Simulation summary

| crystal | symmetry | case | theory | remark | max. power factor/τ (T = 300 K) [×10¹⁰ W/(m K² s)] | max. power factor/τ (T = 600 K) [×10¹⁰ W/(m K² s)] | max. power factor/τ (T = 900 K) [×10¹⁰ W/(m K² s)] |
|---|---|---|---|---|---|---|---|
| UTiNb2O10 | Fddd | hole transport | r²SCAN+SOC | The holes are so heavy that they may hop rather than move in bands, which the calculation assumes | 9.1 | 12 | 15 |
| Ba2Ca3Bi4 | P2_1/c | electron carriers | HSE06+SOC | - | 5.5 | 13 | 16 |